DFT results

PBEsol gives the (110) face of SnSiO4 [C2221, orthorhombic] (10.2 Å thick layer) an ionization energy of 8.4 eV.

r2SCAN+D3(BJ) gives Sb4S3Se3 [P2/m, monoclinic] a hole mass (harmonic mean over directions) of 0.448 m_e.

LDA predicts that the (10-10) surface of TiO [P-62m] (16.0 Å film) (remark: doubtful: it includes the strain energy of another functional's geometry) has a surface energy of 2.4 J/m2.

r2SCAN+D4 gives a 2D form of Sb2Se2Te [R-3m, rhombohedral] (2-layer) a calculated smallest direct gap of 0.778 eV.

LDA gives a sheet of Ga2TeSe [R3m] (1 layer) (remark: doubtful) an ionization energy of 5.6 eV.

PBEsol predicts that neutral Se on the Pt site (Se_Pt) in a sheet of platinum diselenide (36-atom host supercell) has an ionization energy of 5.4 eV.

r2SCAN+rVV10 gives In on the Sn site (In_Sn) in 1T-tin diselenide [P-3m1, trigonal] (on 1 of 9 sublattice sites) (remark: doubtful) a net spin moment of the cell of 0.500 μB and a largest spin moment on one atom of 0.060 μB.

PET-MAD-S 1.6 (machine-learned potential) gives the (010) surface of Mg2Bi [Amm2] (5.3 Å film) a surface energy of 0.5 J/m2.

In experiments on NiO (Fm-3m), the work function is 6.3 eV (photoemission spectroscopy). PBE predicts that the (001) face of nickel oxide [Fm-3m, cubic] (10.2 Å thick layer) (remark: not the ground state; doubtful) has a work function of 4.3 eV.

PBEsol gives ScGaN2 [P3m1, trigonal] a calculated smallest direct gap of 2.167 eV.

RPBE predicts that PtPd5Si3 [Cm] has a density of states within about 0.4 eV of the Fermi level of 0.209 states/eV per atom.

PBEsol gives the (0001) face of BaSn3 [P63/mmc, hexagonal] (10.8 Å thick layer) a mean distance to the nearest neighbour of 3.139 Å, a distance between the film's outermost nuclei of 8.171 Å and a shortest distance between two atoms of 2.984 Å.

r2SCAN gives LuSi2NbO8 [I-4m2, tetragonal] a shear modulus (Hill average) of 105.3 GPa, a Young's modulus (Hill average) of 272.7 GPa, an elastic constant C11 of 414.1 GPa, an elastic constant C12 of 62.28 GPa, an elastic constant C13 of 142.8 GPa and an elastic constant C33 of 493.3 GPa.

r2SCAN+rVV10 predicts that GeBi2Se4 [R3m, rhombohedral] has an energy of formation of -0.3 eV/atom.

PBE gives the (111) face of PtAg3 [Pm-3m, cubic] (6.9 Å thick layer) (remark: doubtful) a density of states within about 0.2 eV of the Fermi level of 0.261 states/eV per atom.

PBE gives CrFeTe2 [Imm2, orthorhombic] a net moment of 1.5 μB/atom.